Calculated properties

When GaAlCo2Ta8 [No. 89] (biaxially strained by -3% in the (001) plane) is calculated with r2SCAN, the average DOS within approximately ±0.4 eV of the Fermi level is 0.708 states/eV per atom, the energy relative to the unstrained structure is 41.93 meV atom⁻¹ and the average in-plane stress (σxx + σyy)/2 (tensile > 0) is -14.14 GPa.

When YRu3AlSn [P63/mmc] (+3.6% biaxial strain in the (0001) plane) is calculated with r2SCAN, the average DOS within approximately ±0.4 eV of the Fermi level is 1.045 states/eV per atom, the energy relative to the unstrained structure is 34.80 meV atom⁻¹ and the average in-plane stress (σxx + σyy)/2 (tensile > 0) is 7.907 GPa.

When Sn4S4Se3Te [No. 156] is calculated with r2SCAN+D3(BJ), the average DOS within approximately ±0.4 eV of the Fermi level is 0.157 states/eV per atom.

When IrCo3Ni [Imm2] (+2% biaxial strain in the (010) plane, other dimensions held) is calculated with PBEsol, the average DOS within approximately ±0.4 eV of the Fermi level is 1.359 states/eV per atom, the max. atomic spin moment ms is 1.674 μ_B, the energy relative to the unstrained structure is 14.79 meV atom⁻¹ and the average in-plane stress (σxx + σyy)/2 (tensile > 0) is 10.28 GPa.

We ran PBEsol on lanthanum cuprate [No. 64] (biaxially strained by +1.5% in the (001) plane) and found that its average DOS within approximately ±0.4 eV of the Fermi level is 0.151 states/eV per atom, its energy relative to the unstrained structure is 3.658 meV atom⁻¹ and its average in-plane stress (σxx + σyy)/2 (tensile > 0) is 3.038 GPa.

We ran vdW-DF-cx on WTa2N3 [No. 143] (biaxially strained by -3% in the (0001) plane) and found that its average DOS within approximately ±0.4 eV of the Fermi level is 0.400 states/eV per atom.

We ran PBEsol on cobalt metaborate [No. 15] (AFM ↑↓↑↓) and found that its average DOS within approximately ±0.4 eV of the Fermi level is 0.530 states/eV per atom, its max. atomic spin moment ms is 2.423 μ_B and its energy relative to the state initialized with parallel spins is 399.7 meV per Co atom.

When ZrMoSi4C6 [Pmm2] is calculated with r2SCAN, the average DOS within approximately ±0.4 eV of the Fermi level is 0.172 states/eV per atom.